Calculated properties

crystal & space group & system & functional & remark & result \\
\hline
an O vacancy in amorphous In-Zn oxide (In:Zn = 5:1) & - & mean over 7 sites with 3 In around the O site & HSE06 & a learned potential made the glass; not checked against measurements; the RPA puts such levels lower in energy; some of its traps are shallow in r2SCAN, and may ionise in a larger cell; leaves out sites that trap nothing; at some sites another trap is over 1 eV lower & transition level below conduction band (+2/0, with both charges kept at one site) -0.12 eV \\
a-InGaZnO (In:Ga:Zn = 1:3:6) & - & O atom (bonded to 1 Ga and 3 Zn at 1.81 to 2.36 Å), pristine structure from quench run 5 & LAK on r²SCAN geometries & such values missed their lab check; a learned potential made the glass & quadrupole coupling C_Q of ¹⁷O 3.89 MHz \\
SiHCl$_{3}$ adsorbate on a clean bixbyite In$_{2}$O$_{3}$(111) slab & - & coverage 0.56 per nm², reacted: split into SiHCl2 (on O) and Cl (on In), 1 Si-Cl bond opened & RPBE-D3//r²SCAN+rVV10 & not checked against measurements; other products may be lower & reactive adsorption energy from the gas (negative if exothermic) -2.57 eV \\
antipolar Pbca phase of Hf$_{0.5}$Zr$_{0.5}$O$_{2}$ with Ca and Ta substituted on 6.25% and 12.5% of the cation sites, respectively & - & zero pressure, one Hf$_{13}$Zr$_{13}$Ta$_{4}$Ca$_{2}$O$_{64}$ SQS & LDA & not checked against measurements & energy relative to the polar Pca21 phase -14.6 meV per formula unit \\
SiH2I2 adsorbed on bare MgO(100) & - & coverage 0.71 per nm², intact & RPBE-D3//r²SCAN+rVV10 & not checked against measurements & adsorption energy (negative if bound) -1.47 eV \\
polar orthorhombic (Pca21) HfO2 with Ag on 6.25% of the cation sites and compensating vacancies on 4.69% of the O sites & - & stress-free, one quasi-random Hf30Ag2O61 cell & HSE06 & - & mean static permittivity (at fixed strain) 22.5; static permittivity along the long axis a (at fixed strain) 19.7; static permittivity along b (at fixed strain) 21.8; static permittivity along the polar axis c (at fixed strain) 25.9 \\
low-density a-InGaZnO$_{4}$ (ρ = 5.24 g/cm³) & - & In atom (neighbours O at 2.03, 2.06, 2.07 and 2.08 Å; nearest metal In at 3.36 Å; 5.95 Å from the defect) at an O vacancy holding one H (charge 0; as H on metal; the missing O was bonded to 2 Ga and 1 Zn; nearest metals Ga at 1.8 Å, Ga at 1.8 Å, In at 3.0 Å, Zn at 3.1 Å and Zn at 4.0 Å) & HSE06 on r²SCAN geometries & not checked against measurements; a learned potential made the glass; this method's Ga and In couplings were 30 to 70% too small in two measured radicals; the isotropic part lacks core polarization; this form is never the stable one in HSE06 & isotropic ¹¹⁵In hyperfine coupling 40.7 MHz; principal ¹¹⁵In hyperfine value (smallest in size) 39.9 MHz; principal ¹¹⁵In hyperfine value (middle in size) 40.0 MHz; principal ¹¹⁵In hyperfine value (largest in size) 42.1 MHz \\
amorphous In-Ga oxide (In:Ga = 1:5) & - & 14 O atoms (those within 4 Å of the defect) at an O vacancy (charge 0; the missing O was bonded to 2 In and 2 Ga; nearest metals Ga at 1.0 Å, Ga at 2.2 Å, In at 2.2 Å, In at 2.8 Å and Ga at 3.2 Å) & r²SCAN & not checked against measurements; a learned potential made the glass & mean initial-state O 1s binding-energy shift (relative to the same atoms without the defect) 0.00 eV \\
reaction Mo(C$_{6}$H$_{6}$)$_{2}$* → Mo(cyclo[CCHCHCHCHCH])(C$_{6}$H$_{6}$)* + H* on the (321) surface of Mo precovered with 10.8 NH per square nanometre & - & 1.67 nm² surface supercell & rev-vdW-DF2 & this method missed its lab check on clean surfaces' barriers; the clean surface was searched harder than the layer; it binds differently on the clean surface & energy of the transition state less that on the clean surface, both relative to the gas 5.01 eV \\
polar orthorhombic (Pca21) Hf0.5Zr0.5O2 with Sc on 12.5% of the cation sites and compensating vacancies on 3.12% of the O sites & - & (111) film at -2% biaxial strain, one quasi-random Hf14Zr14Sc4O62 cell, uniform polarization reversal through the tetragonal structure & HSE06 on r²SCAN+rVV10 geometries & not checked against measurements; the polar phase is strongly distorted & switching barrier 14.7 meV per formula unit \\
a-InGaZnO (In:Ga:Zn = 1:3:2) & - & O atom (bonded to 1 In, 1 Ga and 2 Zn; 3.59 Å from the defect) at interstitial H (charge -1; as a hydroxyl; nearest metals Zn at 2.4 Å, Ga at 2.4 Å, In at 2.7 Å, Zn at 2.8 Å and Zn at 2.8 Å) & r²SCAN & not checked against measurements; a learned potential made the glass; metals trap two of the electrons, and in HSE06 such forms are almost never as stable as charge +1; without the cell's charged background, about 0.2 eV higher per unit of positive charge; with the core hole its sign may differ & initial-state O 1s binding-energy shift (relative to its element's mean in the defect-free film) -0.09 eV; initial-state O 1s binding-energy shift (relative to the same atom without the defect) -0.09 eV \\
reaction SiF$_{3}$-SiH$_{2}$OH + H2O (Si-Si cleavage, aqueous, Si cluster model) & - & +3 explicit H2O, pure H2O, associative & DLPNO-CCSD(T)/CBS//B3LYP-D4 plus ωB97M-V/SMD solvation & this method missed its lab check & Gibbs energy barrier at 25 °C (largest rise from the reactants or any minimum reached first) 99.4 kJ/mol; log10 of the Eyring rate per bond in s⁻¹ (25 °C, in pure water) -4.6 \\
reaction Rh(acac)(CO)2* + O* → Rh(CH3C(O)CHC(CH2)O)(CO)2* + OH* on Rh(211) precovered with 7.9 O per nm² & - & 1.78 nm² cell, acac: acetylacetonate & harmonic transition-state theory on rev-vdW-DF2 & this method missed its lab check on clean surfaces' barriers; the surface itself rearranges; the layer rearranges into a higher form than its reference, and a lower one may exist; the barrier may be too high, as the path starts above the reactants' lowest state; may be too fast, as any rise to the separated fragments isn't counted & log10 of the forward rate constant in s⁻¹ (200 °C, per site at unit coverages) -1.0; log10 of the forward rate constant in s⁻¹ (300 °C, per site at unit coverages) 1.2; log10 of the forward rate constant in s⁻¹ (400 °C, per site at unit coverages) 2.8 \\
α-AlF$_{3}$(01-12) decorated with a single added AlF$_{3}$ unit & - & reaction Al(acnac)3* → Al(acnac)3(g) (acnac = 4-iminopent-2-en-2-olate) at the added Al atom (originally bonded to 5 F), surface unit cell of 1.92 nm² & HSE06-D3(BJ)//r²SCAN+rVV10 & not checked against measurements; a state may be metastable; crowded by its periodic images & desorption energy of the etch product 4.17 eV \\
Sb adatom on single-layer 1T-PtSe$_{2}$ & - & - & HSE06+D3(BJ)//r²SCAN+rVV10 & not checked against measurements & adsorption energy from the free atom (negative if bound) -1.400 eV \\
ferroelectric LiNbO$_{3}$ & R3c, #161 & silicon dopant on a lithium site & HSE06 & the host's gap is unsure & transition level below conduction band (+3/+1) 0.68 eV \\
diamond (Fd-3m) with 0.781% of the C atoms replaced by B (1.4×10²¹ cm⁻³) & - & periodically doped with neutral impurities, r2SCAN cell parameters from before doping, excluding SOC & HSE06 on r²SCAN geometries & not checked against measurements & number of free holes per dopant 1; calculated band gap of the undoped host 5.295 eV \\
clean Ge(001)-(2×1) apart from the reaction site & - & reaction AsH* → As* + H* (decomposition of an adsorbed fragment; the group's H moves to a surface Ge atom that is three or more bonds from its site) bridging neighbouring atoms of two dimers in one row (Ge and Ge), surface cell area 2.56 nm² & HSE06-D3(BJ)//r²SCAN+rVV10 & not checked against measurements; other bonds change too; the surface rearranged as it relaxed & reaction energy -0.30 eV \\
O-deficient site (V_O) with 2 H added, close to the monoclinic HfO$_{2}$(001)/a-SiO$_{2}$ interface & - & defect depth 0.2 Å from interface 1, host m-HfO$_{2}$ & HISS & one site in one model; the defect moves or rebonds away from this site; the passivant doesn't stay bonded at the defect; not checked against measurements & passivation reaction energy (negative if exothermic) exchanging atoms with H2 molecules (Fermi level at mid-gap of monoclinic HfO2) -0.18 eV \\
clean, symmetrically dimerized (2×1) diamond(100) surface & - & surface C atom (bonded to 3 C, and to C of the adsorbate; 0.1 Å above the adsorbate-free surface's top heavy atom) beside reacted SiMe3Cl (split into C2H6ClSi (on C) and CH3 (on C)), 0.99 nm⁻² coverage & HSE06 ΔSCF on r²SCAN+rVV10 geometries & its lab check passed, but had no case like this; other products may be lower & core-level C 1s binding energy (from the vacuum level of the adsorbate-free surface, calibrated to one measured line) 290.75 eV; core-level C 1s binding-energy shift (relative to the substrate's own line) -0.25 eV \\
clean (1-102) facet of α-phase Al$_{2}$O$_{3}$ & - & ordered monolayer of the carboxylic acid C19H38O2 (R-COOH → RCOO* + H*, R = octadecyl, H* on a surface anion), 1-molecule cell, 4.11 molecules/nm² & rev-vdW-DF2 & this kind of calculation missed its lab check; such tilts were far too large & tilt of the tails from the surface normal 46 degrees \\
Ru(10-10) with adsorbed BCl$_{3}$ and no other surface species or termination layer & - & 1.09 intact molecules per nm² & r²SCAN+rVV10 & at best metastable, as a reacted form is lower in r2SCAN+rVV10 & deformation energy of the surface 0.15 eV; deformation energy of the adsorbate 2.87 eV; interaction energy of the deformed adsorbate and surface -5.62 eV; nonlocal dispersion term of the adsorption energy -0.60 eV; zero-point energy change on adsorption -0.03 eV; highest harmonic wavenumber of the adsorbate 575 cm-1 \\
V on Ni's site in amorphous Ni55W45 & - & mean over sites & PBEsol on r²SCAN geometries & not checked against measurements; a learned potential made the glass & substitution energy (against bulk V and bulk Ni) 0.04 eV \\
NbSi2 & P6222 & Ta migration by the interstitial mechanism & PBEsol on r²SCAN geometries & not checked against measurements & migration barrier (along [001]) 0.88 eV; migration barrier (in all three dimensions) 1.21 eV; solution energy at the highest saddle (against bulk Ta) 5.68 eV; energy of the true interstitial above the lowest form, where it takes a host atom's site 0.10 eV; migration barrier as a true interstitial, never resting on a host atom's site 0.78 eV \\